Simulation summary

Within PBE, rutile NiF2 (P42/mnm) (+0.8% biaxial strain in the (001) plane) is found to have a calculated minimum vertical band gap of 1.373 eV. In the lab, unstrained NiF2 (P42/mnm) shows a band gap of 9.0 eV.